| crystal | system | functional | remark | result |
|---|---|---|---|---|
| amorphous In-Ga oxide (In:Ga = 2:1) | In atom (bonded to 5 O; 3.74 Å from the defect) at an O vacancy holding one H (charge +1; as H on metal; the missing O was bonded to 2 In and 2 Ga; nearest metals Ga at 1.8 Å, In at 2.2 Å, Ga at 2.3 Å, In at 2.4 Å and Ga at 3.4 Å) | HSE06 on r²SCAN geometries | such values missed their lab check, which had only other elements; a learned potential made the glass; the structure isn't a minimum in HSE06 | C_Q(¹¹⁵In) 146 MHz |
| amorphous In-Zn oxide (In:Zn = 2:1) | In atom (bonded to 5 O; 3.41 Å from the defect) at interstitial H (charge +1; as a hydroxyl; nearest metals Zn at 2.4 Å, In at 2.6 Å, In at 2.8 Å, In at 2.8 Å and In at 3.4 Å) | LAK on r²SCAN geometries | such values missed their lab check, which had only other elements; a learned potential made the glass; includes a lasting rearrangement of the glass | C_Q(¹¹⁵In) 126 MHz |
| amorphous In-Ga-Zn oxide (In:Ga:Zn = 2:3:1) | In atom (bonded to 6 O; 2.86 Å from the defect) at interstitial H (charge -1; as a hydroxyl; nearest metals Ga at 2.3 Å, Ga at 2.3 Å, Ga at 2.7 Å, In at 2.8 Å and In at 2.9 Å) | r2SCAN meta-GGA | such values missed their lab check, which had only other elements; a learned potential made the glass; metals trap two of the electrons, and in HSE06 such forms are almost never as stable as charge +1 | C_Q(¹¹⁵In) -160 MHz; EFG tensor asymmetry 0.88 |